- Ta(110) (clean surface), Cl atom (bonded to 3 Ta of the surface; one of 4 alike) of reacted MoCl5 (split into Mo (on Ta) and 5 × Cl (on Ta)), areal coverage of 0.81 per square nanometer: r²SCAN on r²SCAN+rVV10 geometries (remark: other products may be lower) Bader charge of Cl (ground state) -0.72 e, Bader charge of Cl (with the core hole, counting its charge) -0.16 e, adsorbate's gain of Bader electrons with the core hole (which overstates the charge transfer) 0.55
- added chlorine atom in amorphous Ta50C25N25, in one cell, at the highest saddle of the easiest endless path, with nearby atoms Ta 2.34, Ta 2.35, Ta 2.35, N 2.57, Ta 2.57 Å away: r²SCAN (remark: a learned potential made the glass) Bader charge of Cl -0.84 e, rough partial volume of Cl 16.3 Å³, largest displacement of a host atom (one of Ta) 0.61 Å
- bare wurtzite ZnO(10-10), Cl atom (in Cl3Si; bonded to Si; Cl-Si 2.07 Å; one of 2 alike) of the adsorbed product of the step Si2Cl6 → SiCl3* + SiCl3* (SiCl3 = trichlorosilyl), coverage 0.75 per nm²: r²SCAN on r²SCAN+rVV10 geometries (remark: the product may have lower forms) Bader charge of Cl (ground state) -0.74 e, Bader charge of Cl (with the core hole, counting its charge) 0.00 e, adsorbate's gain of Bader electrons with the core hole (which overstates the charge transfer) 0.25